Computed values

With DFT (r2SCAN), we obtain for an O atom (bonded to 3 Ga; 3.81 Å from the defect) at an O vacancy holding one H (charge -1; as H on metal; the missing O was bonded to 3 Ga; nearest metals Ga at 1.6 Å, Ga at 2.1 Å, Ga at 2.2 Å, Zn at 3.2 Å and Ga at 3.6 Å) in amorphous GaZnO_x (Ga/Zn = 5/1) (remark: not checked against measurements; a learned potential made the glass; metals trap two of the electrons; without the cell's charged background, about 0.2 eV higher per unit of positive charge; with the core hole its sign may differ) an O 1s binding energy shift in the initial-state approximation, relative to the O mean in the pristine film of 0.22 eV and an O 1s BE shift (initial state only, same atom, defective minus pristine) of 0.34 eV.